gaseous CHF2CF2, name: 1,1,2,2-tetrafluoroethyl radical by binary-encounter-Bethe (BEB) theory on Hartree-Fock orbitals with an ωB97M-V threshold (remark: not checked against measurements) -> total electron-impact ionization cross section Q_ion(100 eV) 6.87 Å², total electron-impact ionization cross section Q_ion(200 eV) 6.46 Å², total electron-impact ionization cross section Q_ion(500 eV) 4.33 Å², total electron-impact ionization cross section Q_ion(1000 eV) 2.78 Å²
gaseous AsH2(OH), name: hydroxyarsine by binary-encounter-Bethe (BEB) theory on Hartree-Fock orbitals with an ωB97M-V threshold (remark: not checked against measurements) -> total electron-impact ionization cross section Q_ion(100 eV) 5.89 Å², total electron-impact ionization cross section Q_ion(200 eV) 4.65 Å², total electron-impact ionization cross section Q_ion(500 eV) 2.72 Å², total electron-impact ionization cross section Q_ion(1000 eV) 1.64 Å²
gaseous Ta(CF3)Cl4, name: tetrachloro(trifluoromethyl)tantalum by binary-encounter-Bethe (BEB) theory on Hartree-Fock orbitals with an ωB97M-V threshold (remark: not checked against measurements; Hartree-Fock's electronic state may differ from DFT's) -> total electron-impact ionization cross section Q_ion(100 eV) 18.4 Å², total electron-impact ionization cross section Q_ion(200 eV) 15.3 Å², total electron-impact ionization cross section Q_ion(500 eV) 9.35 Å², total electron-impact ionization cross section Q_ion(1000 eV) 5.77 Å²
gaseous ZrH4, name: zirconium tetrahydride by binary-encounter-Bethe (BEB) theory on Hartree-Fock orbitals with an ωB97M-V threshold (remark: not checked against measurements; Hartree-Fock's electronic state may differ from DFT's) -> total electron-impact ionization cross section Q_ion(100 eV) 6.55 Å², total electron-impact ionization cross section Q_ion(200 eV) 4.92 Å², total electron-impact ionization cross section Q_ion(500 eV) 2.78 Å², total electron-impact ionization cross section Q_ion(1000 eV) 1.66 Å²
gaseous TeOBr2, name: dibromooxotellurium by binary-encounter-Bethe (BEB) theory on Hartree-Fock orbitals with an ωB97M-V threshold (remark: not checked against measurements) -> total electron-impact ionization cross section Q_ion(100 eV) 12.1 Å², total electron-impact ionization cross section Q_ion(200 eV) 9.40 Å², total electron-impact ionization cross section Q_ion(500 eV) 5.39 Å², total electron-impact ionization cross section Q_ion(1000 eV) 3.24 Å²
gaseous P2, name: diphosphorus by binary-encounter-Bethe (BEB) theory on Hartree-Fock orbitals with an ωB97M-V threshold (remark: not checked against measurements) -> total electron-impact ionization cross section Q_ion(100 eV) 6.64 Å², total electron-impact ionization cross section Q_ion(200 eV) 4.78 Å², total electron-impact ionization cross section Q_ion(500 eV) 2.60 Å², total electron-impact ionization cross section Q_ion(1000 eV) 1.53 Å²
gaseous SiHMe3, name: trimethylsilane by binary-encounter-Bethe (BEB) theory on Hartree-Fock orbitals with an ωB97M-V threshold (remark: not checked against measurements) -> total electron-impact ionization cross section Q_ion(100 eV) 12.1 Å², total electron-impact ionization cross section Q_ion(200 eV) 9.36 Å², total electron-impact ionization cross section Q_ion(500 eV) 5.37 Å², total electron-impact ionization cross section Q_ion(1000 eV) 3.22 Å²
gaseous SnCl(OMe), name: chloro(methoxo)tin by binary-encounter-Bethe (BEB) theory on Hartree-Fock orbitals with an ωB97M-V threshold (remark: not checked against measurements) -> total electron-impact ionization cross section Q_ion(100 eV) 10.8 Å², total electron-impact ionization cross section Q_ion(200 eV) 8.43 Å², total electron-impact ionization cross section Q_ion(500 eV) 4.89 Å², total electron-impact ionization cross section Q_ion(1000 eV) 2.94 Å²
gaseous AlCl3(OH2), name: aquatrichloroaluminium by binary-encounter-Bethe (BEB) theory on Hartree-Fock orbitals with an ωB97M-V threshold (remark: not checked against measurements) -> total electron-impact ionization cross section Q_ion(100 eV) 13.3 Å², total electron-impact ionization cross section Q_ion(200 eV) 10.4 Å², total electron-impact ionization cross section Q_ion(500 eV) 6.00 Å², total electron-impact ionization cross section Q_ion(1000 eV) 3.61 Å²
gaseous ZrBr4, name: zirconium tetrabromide by binary-encounter-Bethe (BEB) theory on Hartree-Fock orbitals with an ωB97M-V threshold (remark: not checked against measurements; Hartree-Fock's electronic state may differ from DFT's) -> total electron-impact ionization cross section Q_ion(100 eV) 17.7 Å², total electron-impact ionization cross section Q_ion(200 eV) 13.4 Å², total electron-impact ionization cross section Q_ion(500 eV) 7.56 Å², total electron-impact ionization cross section Q_ion(1000 eV) 4.51 Å²
gaseous NbO2Br, name: bromodioxoniobium by binary-encounter-Bethe (BEB) theory on Hartree-Fock orbitals with an ωB97M-V threshold (remark: not checked against measurements; Hartree-Fock's electronic state may differ from DFT's) -> total electron-impact ionization cross section Q_ion(100 eV) 9.96 Å², total electron-impact ionization cross section Q_ion(200 eV) 8.17 Å², total electron-impact ionization cross section Q_ion(500 eV) 4.93 Å², total electron-impact ionization cross section Q_ion(1000 eV) 3.03 Å²
gaseous YCl3(NCMe), name: (acetonitrile)trichloroyttrium by binary-encounter-Bethe (BEB) theory on Hartree-Fock orbitals with an ωB97M-V threshold (remark: not checked against measurements; Hartree-Fock's electronic state may differ from DFT's) -> total electron-impact ionization cross section Q_ion(100 eV) 18.5 Å², total electron-impact ionization cross section Q_ion(200 eV) 14.5 Å², total electron-impact ionization cross section Q_ion(500 eV) 8.41 Å², total electron-impact ionization cross section Q_ion(1000 eV) 5.08 Å²
gaseous BiCl3, name: bismuth trichloride by binary-encounter-Bethe (BEB) theory on Hartree-Fock orbitals with an ωB97M-V threshold (remark: not checked against measurements) -> total electron-impact ionization cross section Q_ion(100 eV) 12.6 Å², total electron-impact ionization cross section Q_ion(200 eV) 9.58 Å², total electron-impact ionization cross section Q_ion(500 eV) 5.42 Å², total electron-impact ionization cross section Q_ion(1000 eV) 3.23 Å²
gaseous VO(OH)3, name: trihydroxooxovanadium by binary-encounter-Bethe (BEB) theory on Hartree-Fock orbitals with an ωB97M-V threshold (remark: not checked against measurements; Hartree-Fock's electronic state may differ from DFT's) -> total electron-impact ionization cross section Q_ion(100 eV) 9.18 Å², total electron-impact ionization cross section Q_ion(200 eV) 8.13 Å², total electron-impact ionization cross section Q_ion(500 eV) 5.22 Å², total electron-impact ionization cross section Q_ion(1000 eV) 3.28 Å²
gaseous Sn(SiCl3)Cl3, name: trichloro(trichlorosilyl)tin by binary-encounter-Bethe (BEB) theory on Hartree-Fock orbitals with an ωB97M-V threshold (remark: not checked against measurements) -> total electron-impact ionization cross section Q_ion(100 eV) 21.8 Å², total electron-impact ionization cross section Q_ion(200 eV) 16.9 Å², total electron-impact ionization cross section Q_ion(500 eV) 9.64 Å², total electron-impact ionization cross section Q_ion(1000 eV) 5.77 Å²
gaseous GeOBr2, name: dibromooxogermanium by binary-encounter-Bethe (BEB) theory on Hartree-Fock orbitals with an ωB97M-V threshold (remark: not checked against measurements) -> total electron-impact ionization cross section Q_ion(100 eV) 11.2 Å², total electron-impact ionization cross section Q_ion(200 eV) 8.69 Å², total electron-impact ionization cross section Q_ion(500 eV) 5.00 Å², total electron-impact ionization cross section Q_ion(1000 eV) 3.00 Å²
gaseous IrOCl4, name: tetrachlorooxoiridium by binary-encounter-Bethe (BEB) theory on Hartree-Fock orbitals with an ωB97M-V threshold (remark: not checked against measurements; its ionization threshold is unsure; Hartree-Fock's electronic state may differ from DFT's) -> total electron-impact ionization cross section Q_ion(100 eV) 16.9 Å², total electron-impact ionization cross section Q_ion(200 eV) 13.5 Å², total electron-impact ionization cross section Q_ion(500 eV) 8.01 Å², total electron-impact ionization cross section Q_ion(1000 eV) 4.87 Å²
gaseous RhCl2(OH), name: dichloro(hydroxo)rhodium by binary-encounter-Bethe (BEB) theory on Hartree-Fock orbitals with an ωB97M-V threshold (remark: not checked against measurements; Hartree-Fock's electronic state may differ from DFT's; a ground state's spin is unsure) -> total electron-impact ionization cross section Q_ion(100 eV) 11.9 Å², total electron-impact ionization cross section Q_ion(200 eV) 9.79 Å², total electron-impact ionization cross section Q_ion(500 eV) 5.92 Å², total electron-impact ionization cross section Q_ion(1000 eV) 3.63 Å²
gaseous OsCl4, name: osmium tetrachloride by binary-encounter-Bethe (BEB) theory on Hartree-Fock orbitals with an ωB97M-V threshold (remark: not checked against measurements; Hartree-Fock's electronic state may differ from DFT's; a ground state's spin is unsure) -> total electron-impact ionization cross section Q_ion(100 eV) 15.8 Å², total electron-impact ionization cross section Q_ion(200 eV) 12.4 Å², total electron-impact ionization cross section Q_ion(500 eV) 7.25 Å², total electron-impact ionization cross section Q_ion(1000 eV) 4.38 Å²
gaseous EtOH, name: ethanol by binary-encounter-Bethe (BEB) theory on Hartree-Fock orbitals with an ωB97M-V threshold (remark: not checked against measurements) -> total electron-impact ionization cross section Q_ion(100 eV) 7.21 Å², total electron-impact ionization cross section Q_ion(200 eV) 5.91 Å², total electron-impact ionization cross section Q_ion(500 eV) 3.55 Å², total electron-impact ionization cross section Q_ion(1000 eV) 2.17 Å²
gaseous TiCl3(OEt), name: trichloro(ethoxo)titanium by binary-encounter-Bethe (BEB) theory on Hartree-Fock orbitals with an ωB97M-V threshold (remark: not checked against measurements; Hartree-Fock's electronic state may differ from DFT's) -> total electron-impact ionization cross section Q_ion(100 eV) 17.7 Å², total electron-impact ionization cross section Q_ion(200 eV) 14.2 Å², total electron-impact ionization cross section Q_ion(500 eV) 8.40 Å², total electron-impact ionization cross section Q_ion(1000 eV) 5.11 Å²
gaseous GeF4(thf), name: tetrafluoro(tetrahydrofuran)germanium by binary-encounter-Bethe (BEB) theory on Hartree-Fock orbitals with an ωB97M-V threshold (remark: not checked against measurements) -> total electron-impact ionization cross section Q_ion(100 eV) 16.0 Å², total electron-impact ionization cross section Q_ion(200 eV) 14.0 Å², total electron-impact ionization cross section Q_ion(500 eV) 8.89 Å², total electron-impact ionization cross section Q_ion(1000 eV) 5.57 Å²
gaseous CoCl2(OH), name: dichloro(hydroxo)cobalt by binary-encounter-Bethe (BEB) theory on Hartree-Fock orbitals with an ωB97M-V threshold (remark: not checked against measurements; Hartree-Fock's electronic state may differ from DFT's) -> total electron-impact ionization cross section Q_ion(100 eV) 9.92 Å², total electron-impact ionization cross section Q_ion(200 eV) 8.20 Å², total electron-impact ionization cross section Q_ion(500 eV) 5.04 Å², total electron-impact ionization cross section Q_ion(1000 eV) 3.13 Å²
gaseous BCl2(OiPr), name: dichloro(isopropoxy)borane by binary-encounter-Bethe (BEB) theory on Hartree-Fock orbitals with an ωB97M-V threshold (remark: not checked against measurements) -> total electron-impact ionization cross section Q_ion(100 eV) 15.9 Å², total electron-impact ionization cross section Q_ion(200 eV) 12.8 Å², total electron-impact ionization cross section Q_ion(500 eV) 7.53 Å², total electron-impact ionization cross section Q_ion(1000 eV) 4.57 Å²